Formula	Space group	Case	Functional	Result
Br5 Fr2 Mo1 O1	I4mm	with the lattice vectors of Fr2MoOCl5	PBEsol	total magnetic moment per atom 0.11 μ_B/atom
Hg2 Sn1 Te4 Tl2	C2/m	-	r²SCAN	ρ_calc 7.857 g/cm^3; average nearest-neighbor distance 3.024 Å; a 16.82 Å; b 4.582 Å; cell parameter along the c axis 8.398 Å; β (conventional cell) 110.0 degrees